Ga2AlP2N [P3m1], -1% biaxial strain in the (11-20) plane by PBE+D3(BJ) -> volume 17.2 Å³ per atom
O9 Pb2 Sr1 Zr3 [P4/mmm, tetragonal] by GGA-PBE (remark: without LO-TO splitting) -> highest optical phonon frequency at Γ 732 cm⁻¹
Cd1 Sn1 Te4 Tl2 [I-42m, tetragonal], ε = +1.5% along [110], all other strain components zero by PBE0@PBE -> theoretical E_gap 1.64 eV
Pb2 S1 Se1 [R-3m, rhombohedral] by LDA -> elastic tensor component C44 55.11 GPa, Hill-averaged Poisson ratio 0.272, longitudinal sound velocity v_l (polycrystalline) 3.615 km s⁻¹, transverse wave speed c_T in a polycrystalline solid 2.024 km s⁻¹, Debye temperature from elastic wave velocities 225.3 K
In1 N1 Sb1 Tl1 [P3m1, trigonal] by GGA-PBEsol (remark: without LO-TO splitting) -> highest optical phonon frequency at Γ 492 cm⁻¹
SrCa3Fe2O6 [Cm] by PBE+U -> largest local spin magnetic moment μ_spin 3.680 μ_B
Ga2 In2 S1 Se3 [P3m1, trigonal], uniaxial [11-20] strain of -3% by SevenNet-0+D3(BJ) (machine-learned potential) -> volume 26.1 Å³ per atom
AuCl [P63mc] by GGA-PBEsol -> wavenumber of the lowest-lying optical phonon at the Brillouin zone centre (negative if imaginary) -65.11 cm⁻¹
Co1 F4 K2 [Fmmm, orthorhombic] by PBE0 -> largest local spin magnetic moment μ_spin 2.762 μ_B
Al3 As1 Ga1 P3 [Pmm2, orthorhombic] by GFN1-xTB (tight binding) -> volume 21.7 Å³ per atom
Al1 As6 Ga4 In1 [P3m1, trigonal] by r²SCAN -> direction-averaged hole mass m_h (harmonic mean) 0.176 m_0
NbWMoC3 [P-6m2], P-6m2 order with 14% unlike pairs by GGA-PBE -> volume 10.8 Å³ per atom
Ga1 Mg10 Tl1 [C2, monoclinic] by r²SCAN -> volume 21.8 Å³ per atom
O4 Ti1 V1 [Pc, monoclinic] by MACE-MPA-0 (machine-learned potential) -> isotropic shear modulus μ (Hill approximation) 74.19 GPa, E_VRH 191.8 GPa, Hill-averaged Poisson ratio 0.293, longitudinal sound velocity v_l (polycrystalline) 7.716 km s⁻¹, transverse wave speed c_T in a polycrystalline solid 4.176 km s⁻¹, Debye temperature from elastic wave velocities 631.8 K
Mg2ZnO3 [P-3m1], +1% biaxial strain in the (11-20) plane by GGA-PBEsol -> direction-averaged hole mass m_h (harmonic mean) 1.058 m_0, strain energy 1.908 meV/atom, mean in-plane stress (negative in compression) 3.475 GPa
Ti3PdSi4 [Pm], -1% biaxial strain in the (001) plane by GGA-PBEsol -> density of states N(E) averaged over approximately E_F ± 0.2 eV 0.689 states/eV per atom, strain energy 1.704 meV/atom, mean in-plane stress (negative in compression) -1.855 GPa